crystal; space group; system; functional; remark; substitutional energy [eV]
SeTeW; -; substitutional Nb impurity at the W site in a sheet, site fraction 1/12; PBEsol; doubtful; -0.90
Ge3N4; I-43d, no. 220; substitutional C impurity at the N site, site fraction 1/16; SevenNet-l3i5 (machine-learned potential); -; 2.03
Ge3Si3N8; C2; Sb substituting for Ge (site 2 of 2), 1 in 6; WC; doubtful: it includes the strain energy of another functional's geometry; 3.65
Se4Ti3; P63/m, no. 176; substitutional Te impurity at the Se site (4-fold site), site fraction 1/16; BLYP; doubtful: it includes the strain energy of another functional's geometry; 0.95
Hf3ZrS5Se3; Cm; Sc substituting for Hf (next to 4 S and 2 Se), 1 in 6; r²SCAN+D3(BJ); doubtful; 0.39
C2GaV; P3m1, no. 156; substitutional Ge impurity at the Ga site (4-fold site), site fraction 1/8; PW91; doubtful: it includes the strain energy of another functional's geometry; -0.45
CdMg2S4Zn; R3m, no. 160; substitutional Sb impurity at the S site (next to 1 Mg and 3 Zn), site fraction 1/16; PBEsol; -; 2.98
CdO; F-43m, no. 216; substitutional Ga impurity at the Cd site, site fraction 1/16; PET-OMat-S (machine-learned potential); -; -2.06